Calculated properties

[PBEsol] Nb2AuAl3 (R-3m): formation energy = -0.45 eV per atom
[LDA] Au5Cu4Ge2Sb (P3m1, #156) (remark: doubtful: it includes the strain energy of another functional's geometry): formation energy = 0.12 eV per atom
[r²SCAN] IrCoNi4Al6 (I4mm): formation energy = -0.70 eV per atom
[PBEsol] Nb3TaCo4 (P4/mmm): formation energy = -0.04 eV per atom
[N12] Zr2V2B3 (C2/m) (remark: doubtful: it includes the strain energy of another functional's geometry): formation energy = -0.43 eV per atom
[PET-OMAD-S (machine-learned potential)] Sn2InN (R3m): formation energy = 0.22 eV per atom
[PET-OMat-S (machine-learned potential)] Ba2Fe2N3Na (C2/c, #15): formation energy = -0.42 eV per atom
[RPA@r2SCAN] GaNi2Pt (I-4m2, #119): formation energy = -0.41 eV per atom
[r²SCAN] wurtzite InSb (P63mc): formation energy = -0.23 eV per atom [lab value: InSb (F-43m): formation enthalpy -30.5 kJ/mol (298.15 K)]
[rev-vdW-DF2] Ti3S5Te (P31m): formation energy = -1.34 eV per atom
[AM05] Ge3Ni2RhSc3 (Amm2, #38) (remark: doubtful: it includes the strain energy of another functional's geometry): formation energy = -0.88 eV per atom
[SevenNet-0 (machine-learned potential)] MgTi3Ni4 (R-3m): formation energy = -0.39 eV per atom
[LDA] Ir2Mn (Cmcm, #63) (remark: not the ground state; doubtful: it includes the strain energy of another functional's geometry): formation energy = -0.14 eV per atom
[PBEsol] GeSi3Te4Ti2Zr2 (Cc, #9): formation energy = -0.77 eV per atom
[r2SCAN+rVV10] CoFe6IrTi8 (I4/mmm, #139) (remark: doubtful): formation energy = -0.37 eV per atom
[r²SCAN] MoSe6Zr3 (R-3, #148): formation energy = -1.32 eV per atom
[PBEsol] F4MnZn (P-1, #2) (remark: not the ground state): formation energy = -2.26 eV per atom
[PBEsol] Be2CuScTe4 (Ama2, #40): formation energy = -0.41 eV per atom
[WC] Ba2CaO6Ta (C2/m, #12) (remark: doubtful: it includes the strain energy of another functional's geometry): formation energy = -3.11 eV per atom
[PBEsol] Mn5Fe2Co7 (P4/mmm): formation energy = 0.01 eV per atom
[r²SCAN] Pb2BiTaO6 (Pmm2): formation energy = -1.86 eV per atom
[LDA] ZnNi3S4 (P-43m): formation energy = -0.40 eV per atom
[r²SCAN] Heusler InNi2U: formation energy = -0.09 eV per atom
[r²SCAN] HgS5Sn4 (R-3m, #166): formation energy = -0.33 eV per atom